Simulation summary

Compound, Symmetry, Case, Method, Largest spin moment on one atom [μB]
KVF2Cl2, "P4/mmm, no. 123", -, HSE06, 1.856
CaCu3Si3GeO12, R-3, -, LDA, 0.584
uranium(IV) oxysulfide(100) slab, "P4/nmm, no. 129", slab thickness = 5.6 Å, PBEsol, 1.817
EuZnSbF(101) slab, "P4/nmm, no. 129", slab thickness = 7.7 Å, HSE06, 6.876